Computed values

At the rVV10 level, tetragonal F (space group I4/mmm) shows a V/N of 11 Å^3/atom. According to HSE, tetragonal FeCo$_2$PtN (space group P4/mmm) has a magnetization M of 1.4 μ_B/atom. According to r²SCAN, orthorhombic Pt$_2$NiZn (space group Pmmm) (AFM, alternating (001) planes) has an average DOS within approximately ±0.4 eV of the Fermi level of 0.703 states/eV per atom, a largest single-site spin moment (m$_{max}$) of 1.003 Bohr magnetons and a relative energy E$_{rel}$ (FM-initialized state taken as zero) of 20.68 meV per Ni atom. At the GGA-PBEsol level, Ga5Al3N5As3 (space group Pm) shows a unit-cell parameter a of 7.379 Å, a b-axis length of 3.324 Å, a lattice parameter c of 9.852 Å, a theoretical density of 4.979 g/cm3, a mean nearest-neighbor separation of 1.930 Å and a conventional-cell β of 91.41 deg. According to optPBE-vdW, orthorhombic ordered Cd$_{0.25}$Hg$_{0.75}$S$_{0.25}$Te$_{0.75}$ (space group Amm2) (biaxially strained by +2% in the (001) plane) has a V/N of 35 Å^3/atom. At the HSE level, orthorhombic Mg$_2$CdSnSe$_4$ (space group Pmmm) shows a theoretical band-gap energy of 0.0 eV. At the r²SCAN level, NaBiSn2O6 (space group P4/mmm) (remark: doubtful) shows an electron effective mass m* of 0.42 m0. At the LDA level, rhombohedral CdGeO$_3$ (space group R-3c) shows an electron effective mass m* of 0.18 m0. At the B1WC level, hexagonal RbLiWO$_4$ (space group P6$_3$) (using the RbLiCrO$_4$ cell parameters) shows a theoretical band-gap energy of 6.4 eV. According to GGA-PBEsol, monoclinic Li$_2$Sc$_2$SiS$_6$ (space group Cc) has a compression modulus of 31 GPa. According to r²SCAN, rhombohedral PbAl$_2$ZrO$_6$ (space group R32) has a V/N of 10 Å^3/atom. At the GGA-PBEsol level, trigonal CsMnCoCl$_6$ (space group P312) (remark: doubtful) shows a directionally averaged hole effective mass (harmonic mean) of 4.409 m0.